formula, symmetry, system, method, result
half-Heusler HfPtGe, -, uniaxial strain ε = +2.4% along [001], DFT (PBEsol), "lowest Γ-point phonon frequency excluding acoustic modes (imaginary reported as negative) 164.2 cm^-1; mean κ_lat (T = 300 K) 17.26 W/m·K; in-plane (⊥ c) lattice thermal conductivity at room temperature 17.32 W/m·K; c-axis phonon thermal conductivity κph at room temperature 17.14 W/m·K; mean phonon thermal conductivity κph at room temperature, excluding phonon-isotope scattering 17.78 W/m·K"
Ga2InAsSb2, Imm2, uniaxial strain ε = +3% along [001], r2SCAN meta-GGA, lowest Γ-point phonon frequency excluding acoustic modes (imaginary reported as negative) 47.56 cm^-1
CaZnBi, I4/mmm, -, DFT (PBEsol), lowest Γ-point phonon frequency excluding acoustic modes (imaginary reported as negative) -48.32 cm^-1
Fe5Ga, C2/m, -, DFT (PBEsol), lowest Γ-point phonon frequency excluding acoustic modes (imaginary reported as negative) 135.8 cm^-1